Simulation summary

symmetric Σ5 [001] tilt grain boundary on the (310) plane of CsCl-type RuAl containing W in place of Ru, solute coverage 1.18 atoms/nm² by DFT (PBEsol) (remark: not checked against measurements) -> segregation energy from the same sort of site in bulk RuAl (negative if bound) (most stable site) -1.29 eV